Computed values

Calculations on Al at the Co position in β-CoGa (1 in 16) with r²SCAN (remark: doubtful) yield a lattice constant a of 2.872 Å, a mean distance from the doped site to its 8 nearest neighbours of 2.591 Å and a change in volume per atom of 3.015 %.

Calculations on Zr$_{2}$NbCo$_{4}$Ge$_{4}$ in Imm2 with PBEsol yield a bulk modulus of 191 GPa.

Calculations on Ru substituting for Co in B2 CoAl in Pm-3m (1 in 16) with LDA yield a density of states within about 0.4 eV of the Fermi level of 0.426 states/eV per atom.

Calculations on CsRbAg$_{2}$S$_{6}$ in C2 with PBEsol yield an energy of formation of -0.45 eV/atom.

With HISS, we obtain for CoPtNi$_{3}$ in I4mm a density of states within about 0.2 eV of the Fermi level of 0.382 states/eV per atom, a spin polarisation near the Fermi level of -47.28 % and a largest spin moment on one atom of 2.004 μB.

Calculations on LaTlSSe in R3m with SevenNet-0 (machine-learned potential) yield an elastic constant C44 of 13.49 GPa, a Poisson's ratio (Hill average) of 0.313, a longitudinal speed of sound in a polycrystal of 3.012 km/s, a transverse speed of sound in a polycrystal of 1.572 km/s and an elastic Debye temperature of 166.4 K.

Calculations on a free-standing 2D crystal of Hf$_{3}$S$_{4}$Te$_{2}$ in C2/m (2 layers) with r²SCAN+SOC yield a calculated band gap of 0.00 eV.

With HSE06, we obtain for Cd at the Al position (4-fold site) in LaAl in Cmcm (25% Cd) a density of states within about 0.4 eV of the Fermi level of 0.507 states/eV per atom.

Calculations on a neutral Ag-on-Au antisite (next to 3 Ag, 7 Au and 2 Pt) in PtAu$_{4}$Ag in Cmc2$_{1}$ (36-atom cell) with LDA yield a density of states within about 0.4 eV of the Fermi level of 0.361 states/eV per atom.

Calculations on HgZn$_{2}$Cd$_{2}$STe$_{4}$ in C2 with Stillinger-Weber (force field) yield a volume of 29.5 Å³/atom.

With PBEsol, we obtain for W$_{2}$C$_{3}$ in Imm2 a density of states within about 0.4 eV of the Fermi level of 0.339 states/eV per atom.

With PET-OMat-S (machine-learned potential), we obtain for Cs$_{2}$CaCl$_{2}$I$_{2}$ in I4/mmm a bulk modulus of 13 GPa.

Calculations on V6AlSn in Pm-3 with r²SCAN yield a density of states within about 0.4 eV of the Fermi level of 1.099 states/eV per atom, a spin polarisation near the Fermi level of -24.02 %, a largest spin moment on one atom of 0.341 μB and an energy of mixing from V3Sn and V3Al in the Pm-3n structure of 4.714 meV/atom.

With PBEsol, we obtain for the (001) surface of Pt2NiCu3 in I41/amd (16.5 Å film) a surface energy of 2.07 J/m2.

With MACE-MPA-0 (machine-learned potential), we obtain for the (10$\bar{1}$0) surface plane of Ta$_{2}$Ni$_{3}$Al in P6$_{3}$/mmc (12.6 Å film) a surface energy of 2.57 J/m2.

With r²SCAN+rVV10, we obtain for Zr at the Ti position in TiCu$_{2}$ in P6/mmm (1 in 9) a substitution energy of 0.08 eV.

With LDA, we obtain for CaPd4Ga6 in P-6m2 an energy of formation of -0.63 eV/atom.

Calculations on CsTlO$_{2}$ in R$\bar{3}$m with HSE06 yield an energy of formation of -0.86 eV/atom.

Calculations on a neutral S-on-As antisite in Mo$_{2}$AsS$_{2}$ in P$\bar{1}$ (30-atom cell, from the pure elements) with r²SCAN yield a defect formation energy of -0.75 eV.

Calculations on Al at the Ge position in Zr$_{2}$Fe$_{3}$Ge in P6$_{3}$/mmc (1 in 6) with WC yield a density of states within about 0.4 eV of the Fermi level of 0.680 states/eV per atom, a spin polarisation near the Fermi level of -5.33 %, a net spin moment of the cell of 24.2 μB and a largest spin moment on one atom of 1.696 μB.

Calculations on a neutral Ti self-interstitial in Ti$_{5}$Te$_{8}$ in C2/m (26-atom cell) with mBEEF yield a density of states within about 0.4 eV of the Fermi level of 0.866 states/eV per atom.

Calculations on TiAl3-type VPt$_{3}$ with LDA yield a calculated band gap of 0.00 eV.

With WC, we obtain for the (100) surface plane of BaAg$_{2}$Zn$_{2}$ in I4/mmm (7.1 Å film) (remark: doubtful) a density of states within about 0.2 eV of the Fermi level of 0.397 states/eV per atom.

With r²SCAN+D3(BJ)-ATM, we obtain for Zn at the Ge position in Ge$_{2}$N$_{2}$O in Cm (1 in 12) a net spin moment of the cell of 2 μB and a largest spin moment on one atom of 0.660 μB.